With DFT-PBEsol, we obtain for TaWB (space group P4/mbm) a C33 of 493.9 GPa, a C44 of 173.9 GPa, a VRH Poisson's ratio of 0.246, a longitudinal sound velocity v$_l$ (polycrystalline) of 5.747 km/s, a v$_t$ (polycrystal) of 3.334 km/s and a θ$_D$ from the mean sound velocity of 471.5 K.

Calculations on LiLaO$_2$ (space group P4/nmm) with DFT-PBEsol yield a C33 of 187.3 GPa, a C44 of 1.74 GPa and a VRH Poisson's ratio of 0.409.

With DFT-r2SCAN, we obtain for ScTiGeN (space group P-3m1) a C33 of 278.4 GPa, a C44 of 106.1 GPa, a VRH Poisson's ratio of 0.256, a longitudinal sound velocity v$_l$ (polycrystalline) of 6.965 km/s, a v$_t$ (polycrystal) of 3.990 km/s and a θ$_D$ from the mean sound velocity of 547.5 K.

With DFT-HSE06, we obtain for ZrAgAl (space group P$\bar{6}$2m) a C33 of 179.2 GPa, a C44 of 78.58 GPa, a VRH Poisson's ratio of 0.277, a longitudinal sound velocity v$_l$ (polycrystalline) of 5.507 km/s, a v$_t$ (polycrystal) of 3.061 km/s and a θ$_D$ from the mean sound velocity of 382.2 K.

With DFT-PBEsol, we obtain for KScSSe (space group R3m) a C33 of 86.74 GPa, a C44 of 30.86 GPa, a VRH Poisson's ratio of 0.239, a longitudinal sound velocity v$_l$ (polycrystalline) of 5.118 km/s, a v$_t$ (polycrystal) of 2.996 km/s and a θ$_D$ from the mean sound velocity of 343.9 K.

With DFT-PBEsol, we obtain for AgAlO2 (space group R-3m) (on the lattice of AgGaO2) a C33 of 369.3 GPa, a C44 of 28.82 GPa, a VRH Poisson's ratio of 0.279, a longitudinal sound velocity v$_l$ (polycrystalline) of 5.809 km/s, a v$_t$ (polycrystal) of 3.215 km/s and a θ$_D$ from the mean sound velocity of 466.7 K.

Calculations on Sc$_4$Co$_2$NiZn (space group R$\bar{3}$m) with DFT-r2SCAN yield a C33 of 183.8 GPa, a C44 of 50.00 GPa, a VRH Poisson's ratio of 0.307, a longitudinal sound velocity v$_l$ (polycrystalline) of 5.699 km/s, a v$_t$ (polycrystal) of 3.009 km/s and a θ$_D$ from the mean sound velocity of 398.4 K.

Calculations on Nb3TiGe2Sn2 (space group P3m1) with DFT-r2SCAN yield a C33 of 186.1 GPa, a C44 of 121.0 GPa, a VRH Poisson's ratio of 0.320, a longitudinal sound velocity v$_l$ (polycrystalline) of 5.102 km/s, a v$_t$ (polycrystal) of 2.625 km/s and a θ$_D$ from the mean sound velocity of 324.1 K.